## gaseous BuPO3H2, name: butylphosphonic acid
ωB97X-D3(BJ) results
sum of Hirshfeld atomic charges in the CH3 group: 0.01 e
least positive Hirshfeld (stockholder) charge carried by any one CH2 group: 0.01 e
Hirshfeld charge of the most positive CH2 group: 0.03 e
Hirshfeld charge on P: 0.49 e
Hirshfeld charge on each OH group: -0.05 e
Hirshfeld charge q of the O atom without O–H bonds: -0.44 e